| Crystal | Symmetry | Functional | Effective density of states at the valence band edge at 300 K [per cm³] | Energy separation to the next valence band of the same spin [eV] | Separation of the valence-band edges of the two spin channels [eV] |
|---|---|---|---|---|---|
| rhombohedral RuYF$_{6}$ | R-3 | r²SCAN | 1.3e+21 | 0.00 | 0.43 |
| K2SrNpCl8 | P2/m | r²SCAN+rVV10 | 5.6e+19 | 0.08 | 0.05 |